With hybrid DFT (HSE06), we obtain for AgTlCoCl4 [I-4] (spins 120° spiral) a net magnetic moment μ of 0.00 μ_B/atom.
With TASK, we obtain for C6H16O14 [P-1] (at 4 GPa) a calculated minimum direct energy gap of 7.240 eV.